PET-OMat-S (machine-learned potential) run on MoRh₉Ti₂ (space group P4/mmm, No. 123), neutral Rh vacancy (site 3 of 4), 48-atom supercell, referenced to the pure elements finished: energy of formation = 2.5 eV